First-principles data

Compound, System, Theory, Remark, Lower limit of log10 of the uptake rate on TiN(100) over that on SiO2 (150 °C), Lower limit of log10 of the uptake rate on TiN(100) over that on SiO2 (250 °C), Lower limit of log10 of the uptake rate on TiN(100) over that on SiO2 (350 °C), Upper limit of log10 of the uptake rate on TiN(100) over that on SiO2 (150 °C), Upper limit of log10 of the uptake rate on TiN(100) over that on SiO2 (250 °C), Upper limit of log10 of the uptake rate on TiN(100) over that on SiO2 (350 °C)
bare TiN(100) versus amorphous SiO₂ with 4.1 OH per nm², "initial uptake of RuO4 with no inhibitor, gas-phase precursor at a pressure of 10 Pa", transition-state theory on optB88-vdW//r2SCAN+rVV10 (no better than guessing on published processes), "r2SCAN+rVV10 missed its lab check on sticking probabilities; first steps on ideal surfaces, not a film's selectivity; one patch of a glass that a learned potential made; the limits are for a further step that takes 1 s or no time; the slab has a lower form; this approach missed its lab check on selectivity; uptake on TiN(100) may be too high", 10.1, 9.0, 8.2, 22.2, 21.1, 20.3